Relaxed structures from a DFT study of these cases:
- the reaction Hf(CO)* + CO(g) → Hf(CO)2* at a top Hf atom (originally bonded to 6 F) on amorphous HfOF2
- the reaction Hf(CO)2* + 4 F* → Hf vacancy + HfF4(CO)2(g) at a top Hf atom (originally bonded to 6 F) on amorphous HfOF2
- the reaction Hf* + 4 F* → Hf vacancy + HfF4(g) at a top Hf atom (originally bonded to 6 F) on amorphous HfOF2
- the reaction Hf* + 4 F* + 2 CO(g) → Hf vacancy + HfF4(CO)2(g) at a top Hf atom (originally bonded to 6 F) on amorphous HfOF2
- a top Hf atom (originally bonded to 6 F) carrying 1 CO on amorphous HfOF2
- a top Hf atom (originally bonded to 6 F) carrying 2 CO on amorphous HfOF2

They can include metastable forms and reference structures, such as a clean host or a free molecule. Learned potentials proposed many of the starting structures, and made any amorphous part.

A slab (C2F52Hf26O28), relaxed in r2SCAN+rVV10 with the first 36 atoms held:
108
Lattice="11.8 0 0 0 11.8 0 0 0 32.5" pbc="T T F"
F 8.302 3.018 6
F 3.425 2.494 6.614
F 1.346 1.052 7.099
F 0.21 4.776 7.08
F 6.943 0.965 7.198
F 10.165 1.207 7.404
F 5.303 10.45 7.397
O 11.278 10.572 7.471
O 2.032 9.123 7.688
Hf 8.49 2.426 7.787
F 11.496 7.227 7.981
Hf 2.991 1.745 8.289
F 5.58 5.36 8.307
F 3.144 11.524 8.331
F 10.253 3.521 8.374
Hf 11.736 0.439 8.486
Hf 0.27 9.194 8.462
Hf 3.799 9.376 8.499
O 4.122 7.472 8.623
O 7.626 3.801 8.783
Hf 11.379 5.32 8.775
F 4.939 1.356 8.904
F 7.758 10.149 8.856
Hf 6.371 11.631 8.862
F 3.465 3.66 9.016
F 1.748 5.72 8.99
F 9.46 5.774 9.131
O 8.056 1.02 9.328
O 1.35 1.747 9.431
Hf 3.831 5.732 9.371
F 10.28 8.85 9.618
Hf 7.201 5.455 9.745
O 7.505 7.398 9.68
O 0.691 10.729 9.743
O 5.174 10.18 9.813
O 10.751 1.074 10.111
F 0.101 4.172 10.3
F 2.797 9.279 10.32
Hf 8.429 8.898 10.434
F 11.412 6.569 10.549
O 5.39 5.486 10.73
F 6.331 0.138 10.881
F 9.184 10.877 11.007
Hf 8.944 1.099 11.125
Hf 0.368 2.316 11.157
F 3.14 6.339 11.193
F 3.414 11.575 11.184
F 9.833 2.866 11.439
F 7.27 2.464 11.486
O 2.201 3.08 11.639
F 8.004 5.099 11.563
F 4.862 8.174 11.719
Hf 1.536 10.461 11.747
O 0.517 8.753 11.84
O 7.035 9.536 11.76
Hf 5.025 10.309 11.841
O 0.896 0.612 12.06
F 4.732 2.489 12.094
O 9.213 8.13 12.153
Hf 11.194 7.262 12.45
Hf 4.857 6.249 12.576
F 7.822 0.599 12.858
F 5.313 0.215 13.031
F 10.203 0.669 13.006
O 3.266 9.927 12.955
O 11.78 2.871 13.083
F 6.146 4.323 13.149
O 10.048 5.516 13.152
O 6.727 6.774 13.152
Hf 6.369 2.029 13.276
Hf 3.08 3.042 13.285
O 0.726 5.99 13.334
Hf 7.579 8.561 13.439
O 3.579 4.959 13.454
O 0.645 10.685 13.698
Hf 8.083 5.246 13.839
F 8.022 3.07 13.915
Hf 0.137 0.927 14
O 5.782 9.495 14.034
O 3.946 7.332 14.092
F 2.147 1.447 14.279
Hf 11.357 4.441 14.303
F 11.029 8.324 14.259
F 4.785 2.468 14.508
F 1.749 3.95 14.679
Hf 2.306 6.168 14.718
F 8.591 7.207 14.675
Hf 3.645 9.222 14.77
F 8.147 10.045 14.77
F 6.705 0.814 15.054
O 1.827 8.156 15.088
F 9.578 4.489 15.29
F 4.451 11.227 15.29
F 11.37 2.455 15.375
Hf 0.417 9.601 15.366
F 7.077 5.193 15.46
F 11.538 11.644 15.732
F 0.379 5.625 15.77
Hf 6.334 10.718 15.778
F 2.232 10.36 15.971
F 3.044 5.721 16.411
F 4.969 9.095 16.377
F 10.998 9.293 16.817
C 8.488 11.735 16.923
C 7.451 8.866 17.137
O 9.233 0.529 17.511
F 5.973 11.251 17.568
O 7.838 8.071 17.821

A slab (C2F52Hf26O28), relaxed in r2SCAN+rVV10 with the first 36 atoms held:
108
Lattice="11.8 0 0 0 11.8 0 0 0 32.5" pbc="T T F"
F 8.302 3.018 6
F 3.425 2.494 6.614
F 1.346 1.052 7.099
F 0.21 4.776 7.08
F 6.943 0.965 7.198
F 10.165 1.207 7.404
F 5.303 10.45 7.397
O 11.278 10.572 7.471
O 2.032 9.123 7.688
Hf 8.49 2.426 7.787
F 11.496 7.227 7.981
Hf 2.991 1.745 8.289
F 5.58 5.36 8.307
F 3.144 11.524 8.331
F 10.253 3.521 8.374
Hf 11.736 0.439 8.486
Hf 0.27 9.194 8.462
Hf 3.799 9.376 8.499
O 4.122 7.472 8.623
O 7.626 3.801 8.783
Hf 11.379 5.32 8.775
F 4.939 1.356 8.904
F 7.758 10.149 8.856
Hf 6.371 11.631 8.862
F 3.465 3.66 9.016
F 1.748 5.72 8.99
F 9.46 5.774 9.131
O 8.056 1.02 9.328
O 1.35 1.747 9.431
Hf 3.831 5.732 9.371
F 10.28 8.85 9.618
Hf 7.201 5.455 9.745
O 7.505 7.398 9.68
O 0.691 10.729 9.743
O 5.174 10.18 9.813
O 10.751 1.074 10.111
F 0.095 4.175 10.303
F 2.79 9.289 10.314
F 11.425 6.577 10.546
Hf 8.417 8.896 10.47
O 5.395 5.495 10.738
F 6.375 0.102 10.889
F 9.159 10.882 11.02
Hf 8.941 1.11 11.116
Hf 0.364 2.318 11.152
F 3.137 6.329 11.191
F 3.433 11.588 11.198
F 7.245 2.498 11.442
F 9.839 2.871 11.439
O 2.196 3.103 11.625
F 8.01 5.12 11.568
F 4.831 8.169 11.696
Hf 1.535 10.469 11.736
O 0.514 8.76 11.85
O 7.037 9.47 11.812
Hf 5.042 10.301 11.841
O 0.904 0.616 12.054
F 4.725 2.497 12.082
O 9.231 8.126 12.189
Hf 11.205 7.258 12.447
Hf 4.874 6.278 12.577
F 7.846 0.712 12.854
O 3.238 9.925 12.935
F 5.382 0.234 13.034
F 10.222 0.663 12.994
O 0 2.863 13.085
F 6.162 4.313 13.136
O 10.104 5.454 13.091
O 6.732 6.793 13.194
Hf 6.381 2.092 13.26
Hf 3.082 3.058 13.265
O 0.751 6.009 13.348
O 3.599 4.978 13.456
Hf 7.656 8.541 13.552
O 0.678 10.695 13.712
Hf 8.128 5.237 13.806
F 8.069 3.081 13.882
O 5.677 9.546 13.899
Hf 0.143 0.925 13.995
O 3.952 7.355 14.111
F 2.161 1.458 14.265
Hf 11.388 4.439 14.293
F 11.026 8.344 14.267
F 8.079 10.511 14.261
F 4.785 2.484 14.502
F 8.758 7.092 14.583
F 1.775 3.958 14.683
Hf 2.324 6.17 14.728
Hf 3.594 9.242 14.743
F 6.721 0.868 15.098
O 1.819 8.164 15.094
F 4.403 11.299 15.189
F 9.618 4.489 15.276
F 11.413 2.446 15.383
F 7.12 5.139 15.426
Hf 0.407 9.603 15.372
Hf 6.325 10.665 15.441
F 7.292 8.844 15.7
F 11.481 11.629 15.719
F 0.404 5.627 15.775
F 2.22 10.369 16.004
F 3.06 5.731 16.428
F 4.938 9.314 16.39
F 11.074 9.283 16.886
C 8.303 11.14 17.006
O 9.194 11.39 17.633
C 5.416 11.724 17.58
O 4.806 0.378 18.4

A slab (C2F52Hf26O28), relaxed in r2SCAN+rVV10 with the first 36 atoms held:
108
Lattice="11.8 0 0 0 11.8 0 0 0 32.5" pbc="T T F"
F 8.302 3.018 6
F 3.425 2.494 6.614
F 1.346 1.052 7.099
F 0.21 4.776 7.08
F 6.943 0.965 7.198
F 10.165 1.207 7.404
F 5.303 10.45 7.397
O 11.278 10.572 7.471
O 2.032 9.123 7.688
Hf 8.49 2.426 7.787
F 11.496 7.227 7.981
Hf 2.991 1.745 8.289
F 5.58 5.36 8.307
F 3.144 11.524 8.331
F 10.253 3.521 8.374
Hf 11.736 0.439 8.486
Hf 0.27 9.194 8.462
Hf 3.799 9.376 8.499
O 4.122 7.472 8.623
O 7.626 3.801 8.783
Hf 11.379 5.32 8.775
F 4.939 1.356 8.904
F 7.758 10.149 8.856
Hf 6.371 11.631 8.862
F 3.465 3.66 9.016
F 1.748 5.72 8.99
F 9.46 5.774 9.131
O 8.056 1.02 9.328
O 1.35 1.747 9.431
Hf 3.831 5.732 9.371
F 10.28 8.85 9.618
Hf 7.201 5.455 9.745
O 7.505 7.398 9.68
O 0.691 10.729 9.743
O 5.174 10.18 9.813
O 10.751 1.074 10.111
F 0.101 4.178 10.299
F 2.79 9.281 10.309
Hf 8.416 8.897 10.477
F 11.411 6.567 10.551
O 5.399 5.477 10.727
F 6.297 0.147 10.899
F 9.156 10.892 11.011
Hf 8.953 1.122 11.113
Hf 0.371 2.325 11.144
F 3.159 6.336 11.193
F 3.419 11.583 11.187
F 7.273 2.518 11.432
F 9.867 2.88 11.442
O 2.213 3.11 11.576
F 8.01 5.14 11.57
Hf 1.526 10.458 11.718
F 4.843 8.177 11.762
O 0.537 8.73 11.82
O 7.029 9.493 11.819
Hf 5.045 10.337 11.861
O 0.918 0.624 12.045
F 4.738 2.533 12.055
O 9.23 8.148 12.199
Hf 11.211 7.254 12.457
Hf 4.905 6.228 12.569
F 7.802 0.666 12.798
O 3.235 9.933 12.938
F 10.205 0.71 13.007
F 5.258 0.291 13.087
O 0.056 2.872 13.08
F 6.152 4.357 13.12
O 10.108 5.455 13.088
Hf 6.385 2.091 13.233
Hf 3.068 3.045 13.229
O 6.734 6.824 13.207
O 3.585 4.951 13.434
O 0.756 5.998 13.356
Hf 7.65 8.588 13.563
O 0.572 10.676 13.638
F 8.06 3.103 13.849
Hf 8.129 5.27 13.812
Hf 0.155 0.926 13.978
O 5.67 9.704 13.975
O 4 7.263 14.131
F 2.191 1.424 14.248
Hf 11.38 4.432 14.295
F 11.099 8.324 14.272
F 8.195 10.474 14.273
F 4.798 2.514 14.479
F 8.768 7.128 14.574
F 1.782 3.926 14.689
Hf 2.326 6.12 14.747
Hf 3.705 9.13 14.671
F 6.807 0.899 15.022
O 1.883 8.131 15.127
F 11.345 2.44 15.346
F 9.606 4.51 15.272
Hf 0.512 9.614 15.324
F 7.111 5.156 15.42
F 7.303 8.846 15.743
F 2.401 10.463 15.707
Hf 6.557 10.735 15.67
F 0.413 5.593 15.781
F 11.779 11.681 15.767
C 4.46 0.391 16.184
F 4.846 9.572 16.319
F 3.076 5.664 16.43
O 3.776 1.039 16.788
F 11.137 9.348 16.805
C 8.753 11.42 16.804
O 9.508 0.038 17.516
F 6.404 11.155 17.538

A slab (C2F52Hf26O28), relaxed in r2SCAN+rVV10 with the first 36 atoms held:
108
Lattice="11.8 0 0 0 11.8 0 0 0 32.5" pbc="T T F"
F 8.302 3.018 6
F 3.425 2.494 6.614
F 1.346 1.052 7.099
F 0.21 4.776 7.08
F 6.943 0.965 7.198
F 10.165 1.207 7.404
F 5.303 10.45 7.397
O 11.278 10.572 7.471
O 2.032 9.123 7.688
Hf 8.49 2.426 7.787
F 11.496 7.227 7.981
Hf 2.991 1.745 8.289
F 5.58 5.36 8.307
F 3.144 11.524 8.331
F 10.253 3.521 8.374
Hf 11.736 0.439 8.486
Hf 0.27 9.194 8.462
Hf 3.799 9.376 8.499
O 4.122 7.472 8.623
O 7.626 3.801 8.783
Hf 11.379 5.32 8.775
F 4.939 1.356 8.904
F 7.758 10.149 8.856
Hf 6.371 11.631 8.862
F 3.465 3.66 9.016
F 1.748 5.72 8.99
F 9.46 5.774 9.131
O 8.056 1.02 9.328
O 1.35 1.747 9.431
Hf 3.831 5.732 9.371
F 10.28 8.85 9.618
Hf 7.201 5.455 9.745
O 7.505 7.398 9.68
O 0.691 10.729 9.743
O 5.174 10.18 9.813
O 10.751 1.074 10.111
F 0.084 4.182 10.307
F 2.783 9.259 10.306
Hf 8.424 8.892 10.467
F 11.415 6.572 10.553
O 5.398 5.48 10.728
F 6.336 0.131 10.899
F 9.172 10.883 11.023
Hf 8.942 1.102 11.129
Hf 0.367 2.328 11.142
F 3.384 11.556 11.146
F 3.158 6.344 11.193
F 7.269 2.479 11.471
F 9.846 2.86 11.459
O 2.203 3.12 11.588
F 8.017 5.096 11.559
Hf 1.526 10.464 11.709
F 4.855 8.181 11.763
O 0.531 8.739 11.822
O 7.039 9.498 11.802
Hf 5.053 10.343 11.856
O 0.909 0.628 12.042
F 4.727 2.594 12.048
O 9.23 8.136 12.182
Hf 11.204 7.265 12.458
Hf 4.895 6.235 12.568
F 7.779 0.616 12.856
O 3.248 9.937 12.938
F 5.139 0.332 12.977
F 10.193 0.712 13.028
O 0.045 2.88 13.079
F 6.153 4.347 13.133
O 10.114 5.444 13.086
Hf 6.326 2.047 13.242
Hf 3.058 3.073 13.244
O 6.751 6.78 13.159
O 3.577 4.986 13.45
O 0.764 6.024 13.365
Hf 7.603 8.546 13.527
O 0.59 10.691 13.637
Hf 8.131 5.232 13.805
F 7.981 3.035 13.943
O 5.732 9.769 13.948
Hf 0.162 0.937 13.977
O 4.04 7.314 14.147
F 2.182 1.448 14.246
Hf 11.4 4.447 14.295
F 11.125 8.332 14.283
F 4.766 2.521 14.483
F 8.776 7.109 14.542
F 8.387 10.255 14.508
F 1.779 3.958 14.696
Hf 3.762 9.207 14.67
Hf 2.339 6.175 14.751
F 6.513 0.686 14.983
O 1.931 8.179 15.138
F 9.61 4.469 15.257
Hf 0.536 9.636 15.32
F 11.395 2.458 15.358
F 7.132 5.196 15.428
F 7.002 8.552 15.627
F 2.41 10.517 15.68
F 0.414 5.632 15.784
Hf 6.768 10.627 15.808
F 11.712 11.682 15.755
F 4.86 9.926 16.295
F 3.072 5.703 16.438
C 8.691 0.489 16.473
F 11.182 9.353 16.828
O 9.243 1.354 16.921
C 8.337 9.576 17.516
F 6.432 11.424 17.516
O 8.779 9.031 18.386
